DFT results

GaB2N2P in P3m1, #156 was studied in DFT-LDA, where its average DOS within approximately ±0.2 eV of the Fermi level equals 0.131 states/eV per atom.